When the band of the symmetric Si-Cl stretch of Cl bonded to Si (one mode per cell) at the reacting site after the step O-H* + Si2Cl6 → O-Si(SiCl3)Cl2* + HCl (SiCl3 = trichlorosilyl) on amorphous SiO2 with 4.1 OH per nm² (1.5 nm² cell) is calculated with r2SCAN+rVV10 (remark: one small patch, and a learned potential made the glass; the product may have lower forms; less sure, as it couples to atoms that were held), the assigned motion's contribution to the vibrational band is 74 %. We ran r2SCAN+rVV10 on the band of the bend of SiH bonded to two Si (mixed with the bend of H bonded to two Si; the lower in wavenumber of 2 such; one mode per cell) at the reacting site after the step H* + H* → H2(g) (with both atoms from the first of two neighbouring top atoms that aren't dimerised (SiH-H and SiH-H); each site atom also has an outer H) on Si(001)-(2×1):H surface (in-plane cell area of 2.4 nm²) (remark: the product may have lower forms) and found that its assigned motion's contribution to the vibrational band is 69 %. We ran r2SCAN+rVV10 on the band of the bend of OH bonded to two Al (2 modes per cell) at the reacting site after the step O-H* + SiH2Cl2 → O-SiH2Cl* + HCl on hydroxyl-terminated α-Al$_{2}$O$_{3}$(0001) (15.3 μ-OH/nm²) (in-plane cell area of 1.4 nm²) (remark: the product may have lower forms; less sure, as it couples to atoms that were held) and found that its assigned motion's contribution to the vibrational band is 74 %. When the band of the bend of CH bonded to two C (mixed with the bend of CH bonded to two C and Cu; bend of NH bonded to C and two Cu; the 2nd highest in wavenumber of 8 such; one mode per cell) at the reacting site after the step aniline → NHPh* + H* (aniline dissociates at a bond to H) on bare copper (111) substrate (in-plane cell area of 0.9 nm²) is calculated with r2SCAN+rVV10 (remark: the product may have lower forms), the assigned motion's contribution to the vibrational band is 39 %. We ran r2SCAN+rVV10 on the band of the rock of CH2 bonded to C and S (mixed with the rock of CH3 bonded to C; one mode per cell) at the reacting site after the step OH* + EtSH → SEt* + H2O on hydroxyl-terminated monoclinic HfO$_{2}$(-111) with 2.3 terminal and 2.3 bridged OH per nm² (in-plane cell area of 1.3 nm²) (remark: the product may have lower forms) and found that its assigned motion's contribution to the vibrational band is 64 %. We ran r2SCAN+rVV10 on the band of the umbrella of CH3 bonded to Al and Si (mixed with the umbrella of CH3 bonded to Si; one mode per cell) at the reacting site after the step SiMe3(NMe2) → SiMe3* + NMe2* on bare AlN(10-10) (in-plane cell area of 0.9 nm²) (remark: the product may have lower forms) and found that its assigned motion's contribution to the vibrational band is 54 %. When the band of the rock of CH3 bonded to C (the higher in wavenumber of 2 such; 2 modes per cell) at the reacting site after the step N-H* + Hf(MeCp)2Me(OMe) → N-Hf(MeCp)2(OMe)* + CH4 on β-Si$_{3}$N$_{4}$(0001) with 6.0 NH$_{2}$/nm² and 6.0 NH/nm² (in-plane cell area of 1.5 nm²) is calculated with r2SCAN+rVV10 (remark: the product may have lower forms), the assigned motion's contribution to the vibrational band is 77 %. We ran r2SCAN+rVV10 on the band of the rock of CH3 bonded to N (mixed with the antisymmetric N-C stretch of CH3 bonded to N; the 3rd highest in wavenumber of 3 such; one mode per cell) at the reacting site after the step Ge-H* + SiMe3(NMe2) → Ge-NMe2* + SiHMe3 on Ge(100)-(2×1)-H phase with all dimers doubly occupied as H–Ge–Ge–H (in-plane cell area of 1.3 nm²) (remark: the product may have lower forms) and found that its assigned motion's contribution to the vibrational band is 74 %. When the band of the skeletal bend at C bonded to As and three C (mixed with the bend of AsH bonded to Al and C; bend of AsH bonded to three Al; the 2nd highest in wavenumber of 3 such; one mode per cell) at the reacting site after the step AsH2C(CH3)3(g) → AsHC(CH3)3* + H* (at two bonded surface atoms (bare Al and bare As)) on clean AlAs(110) (in-plane cell area of 1.4 nm²) is calculated with r2SCAN+rVV10 (remark: the product may have lower forms), the assigned motion's contribution to the vibrational band is 32 %. When the band of the scissor of CH2 bonded to C and three Ru (one mode per cell) at the reacting site before the step Et* + H* → C2H6 (earlier: C2H6 dissociates at a bond to H) on bare ruthenium (0001) substrate (in-plane cell area of 1.0 nm²) is calculated with r2SCAN+rVV10, the assigned motion's contribution to the vibrational band is 73 %. We ran r2SCAN+rVV10 on the band of the rock of CH3 bonded to Si (mixed with the antisymmetric Si-C stretch of CH3 bonded to Si; the 3rd highest in wavenumber of 3 such; 2 modes per cell) at the reacting site after the step O-H* + SiMe3(NMe2) → O-SiMe3* + HNMe2 on OH-terminated wurtzite ZnO(0001) (5.6 bridging OH nm⁻²) (in-plane cell area of 1.1 nm²) (remark: the slab has an unscreened polarization field; the product may have lower forms) and found that its assigned motion's contribution to the vibrational band is 69 %.